Calculated properties

C2HfSi in P63mc, hexagonal; PET-OMat-S (machine-learned potential); lowest optical phonon at the zone centre (negative if imaginary): 35.02 cm⁻¹
ordered LiTa0.5Nb0.5O3 in R3, rhombohedral, ordering with R3 symmetry, 70% of pairs unlike; LDA; volume: 10 Å³ per atom
AlGa3In2Sb6 in P3m1, trigonal; SevenNet-0 (machine-learned potential); lowest optical phonon at the zone centre (negative if imaginary): 22.34 cm⁻¹
PbSiC2 in Pmm2, at 1 GPa; rev-vdW-DF2; longest distance from C to its first shell of neighbours: 1.506 Å; change in volume: -1.921 %
Ba4CoPd4Si5 in Cmcm, orthorhombic; PBE; lattice constant a: 4.319 Å; lattice constant b: 31.33 Å; lattice constant c: 9.698 Å
ordered HfS0.5SeTe0.5, nanosheet, biaxial strain ε_∥ = -0.8%; PBE; computed band gap: 0.0 eV
Ag6AsO8P in P23, cubic, pressurized to 8 GPa; PBE (remark: doubtful); density of states within about 0.4 eV of the Fermi level: 0.075 states/eV per atom
InAlN2 in R-3m; LDA (remark: doubtful: it includes the strain energy of another functional's geometry); formation energy: -0.7 eV per atom
B6N5P in Cm, +1% biaxial strain in the (010) plane; r2SCAN; longest distance from P to its first shell of neighbours: 1.862 Å; strain normal to the (010) plane: -0.236 %
Bi2GeSe2Te2, nanosheet; r2SCAN; computed smallest direct gap: 0.547 eV
GeN4Si2 in P21/m, monoclinic, +3% biaxial strain parallel to (001); HSE06@PBE; computed band gap: 4.8 eV
MgCd2HgTe4 in Cm, +2.4% uniaxial strain along [001]; WC; hole mass (harmonic mean over directions): 0.181 m_e; energy relative to the unstrained cell: 2.109 meV/atom; uniaxial stress, positive in tension: 0.822 GPa
Ru3Co2Ga5 in R-3m, +3% biaxial strain in the (0001) plane; SevenNet-0 (machine-learned potential); energy relative to the unstrained cell: 18.80 meV/atom; mean in-plane stress, positive in tension: 7.249 GPa
PbSeTeZn in P3m1, trigonal; PET-MAD-S 1.6 (machine-learned potential); elastic constant C11: 50.94 GPa; elastic constant C12: 23.66 GPa; elastic constant C13: 21.04 GPa; elastic constant C33: 25.33 GPa; elastic constant C44: -12.08 GPa
AgLiMg2 in Fm-3m, cubic; PBE; bulk modulus: 46 GPa
Pt5HgP in P4/mmm, +1.2% biaxial strain in the (001) plane; SevenNet-l3i5 (machine-learned potential); volume: 17 Å³ per atom